{"compound": "Mg5In6Al (001)", "space_group": "Immm", "system": "20.4 Å thick film", "method": "hybrid DFT (HSE06)", "density of states within about 0.2 eV of the Fermi level [states/eV per atom]": 0.359}
{"compound": "TaPt2Ni", "space_group": "Pmmn", "system": "(100) surface, 6.6 Å film", "method": "r2SCAN+rVV10", "density of states within about 0.2 eV of the Fermi level [states/eV per atom]": 0.433}
{"compound": "rutile RuO2 (100)", "system": "6.7 Å thick film", "method": "DFT (r2SCAN)", "density of states within about 0.2 eV of the Fermi level [states/eV per atom]": 0.610}
{"compound": "TaW2S4Se2", "space_group": "Cm", "system": "two-dimensional (2D) nanosheet, layer count 2", "method": "r2SCAN+D3(BJ)", "density of states within about 0.2 eV of the Fermi level [states/eV per atom]": 0.331}
{"compound": "Ca4Mg (001)", "space_group": "P-421c", "system": "11.5 Å thick film", "method": "DFT (r2SCAN)", "density of states within about 0.2 eV of the Fermi level [states/eV per atom]": 1.103}
{"compound": "Y4PdAg2Ga", "space_group": "R-3m", "method": "hybrid DFT (HSE06)", "density of states within about 0.2 eV of the Fermi level [states/eV per atom]": 0.571}
{"compound": "Pr2Fe2O3Se2", "space_group": "I4/mmm", "system": "(100) surface, 3.9 Å film", "method": "DFT (PBEsol)", "density of states within about 0.2 eV of the Fermi level [states/eV per atom]": 1.766, "spin polarisation near the Fermi level [%]": 60.57, "largest spin moment on one atom [μB]": 2.913}
{"compound": "Zr4PtGa (101)", "space_group": "P4/mcc", "system": "8.4 Å thick film", "method": "AM05", "density of states within about 0.2 eV of the Fermi level [states/eV per atom]": 1.107}
{"compound": "Sc3RhAl3Si2 (10-10)", "space_group": "P-62m", "system": "11.4 Å thick film", "method": "DFT (PBEsol)", "density of states within about 0.2 eV of the Fermi level [states/eV per atom]": 0.456}
{"compound": "Pd4AuCu", "system": "(110)-cut slab, roughly 12 Å in thickness, outermost Au sites occupied by Ag", "method": "DFT (PBEsol)", "density of states within about 0.2 eV of the Fermi level [states/eV per atom]": 1.366}
{"compound": "CrNi5Zn4 (110)", "space_group": "P4/mmm", "system": "5.5 Å thick film", "method": "r2SCAN+rVV10", "remark": "doubtful: the cells may be in different spin or electronic states, so their differences needn't come from the stated change", "density of states within about 0.2 eV of the Fermi level [states/eV per atom]": 0.560}
{"compound": "TaNb2C2", "space_group": "R-3m", "method": "HSEsol+SOC", "density of states within about 0.2 eV of the Fermi level [states/eV per atom]": 0.269}
{"compound": "SrLa2 (10-11)", "space_group": "P-3m1", "system": "12.4 Å thick film", "method": "DFT (PBEsol)", "density of states within about 0.2 eV of the Fermi level [states/eV per atom]": 1.608}
{"compound": "Ca3AuSn3Ge2", "space_group": "P-62m", "method": "rev-vdW-DF2", "density of states within about 0.2 eV of the Fermi level [states/eV per atom]": 0.404}
{"compound": "NbSn2 (100)", "space_group": "I4/mmm", "system": "7.3 Å thick film", "method": "DFT (r2SCAN)", "density of states within about 0.2 eV of the Fermi level [states/eV per atom]": 0.528}
{"compound": "SrLaAgIn", "system": "(110) film, about 8 Å thick, with Ga for the outermost In", "method": "DFT (r2SCAN)", "density of states within about 0.2 eV of the Fermi level [states/eV per atom]": 0.748}
{"compound": "BaAgGa3", "space_group": "I4mm", "method": "DFT (PBEsol)", "density of states within about 0.2 eV of the Fermi level [states/eV per atom]": 0.421, "shear modulus (Hill average) [GPa]": 27.99, "Young's modulus (Hill average) [GPa]": 72.16, "elastic constant C11 [GPa]": 91.28, "elastic constant C12 [GPa]": 25.80, "elastic constant C13 [GPa]": 49.14}
{"compound": "V3Al", "space_group": "P4/mmm", "method": "SOGGA", "density of states within about 0.2 eV of the Fermi level [states/eV per atom]": 0.757, "mean Fermi velocity [10⁵ m/s]": 2.818}
{"compound": "Pt4Ag", "space_group": "R-3m", "method": "optPBE-vdW", "density of states within about 0.2 eV of the Fermi level [states/eV per atom]": 1.376}
{"compound": "V3Cr (010)", "space_group": "Immm", "system": "4.1 Å thick film", "method": "DFT (PBEsol)", "density of states within about 0.2 eV of the Fermi level [states/eV per atom]": 1.547}
{"compound": "Hf2RuAu6", "space_group": "C2/m", "method": "hybrid DFT (HSE06)", "density of states within about 0.2 eV of the Fermi level [states/eV per atom]": 0.282}
{"compound": "TaW2Mo", "space_group": "Immm", "method": "vdW-DF3-opt1", "density of states within about 0.2 eV of the Fermi level [states/eV per atom]": 0.416, "mean Fermi velocity [10⁵ m/s]": 7.596}
{"compound": "Nb4W2Mo3", "space_group": "P-3m1", "method": "HISS", "density of states within about 0.2 eV of the Fermi level [states/eV per atom]": 0.489}
{"compound": "CoPd3Ni4 (100)", "space_group": "I4/mmm", "system": "9.2 Å thick film", "method": "SOGGA", "density of states within about 0.2 eV of the Fermi level [states/eV per atom]": 1.495, "spin polarisation near the Fermi level [%]": -74.01, "largest spin moment on one atom [μB]": 2.037}